Simulation summary

According to DFT-PBEsol, Ba4Ir2Pt2C3N (Fmmm) (remark: doubtful: two programs disagree under PBEsol) has a formation energy of -0.23 eV per atom. According to DFT-HSE06, α-copper indium diselenide (pressurized to 4 GPa) has a theoretical band gap of 0.90 eV. When CuInSe2 (I-42d) at ambient pressure is measured, the band gap is 1.04 eV (298 K).